Calculated properties

## zircon-type ScVO4 [I41/amd], Pb substituting for Sc, 1 in 6
GGA-PBEsol results
remark: doubtful
net spin moment of the cell: 0.327 μB
largest spin moment on one atom: 0.064 μB

## lime (CaO), substitutional silicon on the oxygen site, substitution level 1/16
GGA-PBEsol results
substitution energy: 10.6 eV